Calculated properties

The reaction O-H* + ZrCp(NMe2)3 → O-Zr(C5H5)(NMe2)2* + HNMe2 (first ligand exchange) on hydroxylated alpha-Al2O3(0001) (5.1 terminal and 5.1 bridging OH per nm²) (1.37 nm² cell) was studied in r²SCAN+rVV10 (remark: other bonds change too), where its zero-point correction to the reaction energy (from the separated reactants to the separated products) equals 0.03 eV.
Within r²SCAN+rVV10, the reaction O-H* + O-ZnMe* → (O)2Zn* + CH4 (later ligand exchange; following O-H* + ZnMe2 → O-ZnMe* + CH4; the grafted Zn is bonded to one O and one OH of the surface) on wurtzite-type ZnO(0001) with a hydroxyl coverage of 5.6 bridging OH per nm² (1.08 nm² cell) (remark: may be largely strain; the polar slab has an unscreened field) is found to have a zero-point correction to the reaction energy (to the separated products) of -0.02 eV.
The reaction OH* + tBuOH → OtBu* + H2O (surface group's replacement) on bixbyite In2O3(111) ALD starting surface with 3.4 bridging hydroxyls (OH) per nm² (1.78 nm² cell) was studied in r²SCAN+rVV10 (remark: the product isn't quite the equation's), where its zero-point correction to the reaction energy (from the separated reactants to the separated products) equals -0.08 eV.
Within r²SCAN+rVV10, the etch step (*Si)2(*SiCl)SnCl + Cl2(g) → (*Si)2SnCl2 + *SiCl2 (Cl2 breaking the Sn-Si dimer bond; Sn in place of the reacting Si atom) on silicon (100) surface in the 2×1 reconstruction with one chlorine atom at each end of every dimer (1.18 nm² cell) (remark: other bonds change too; the product isn't quite the equation's) is found to have a zero-point correction to the reaction energy (from the separated reactants to the product) of 0.03 eV.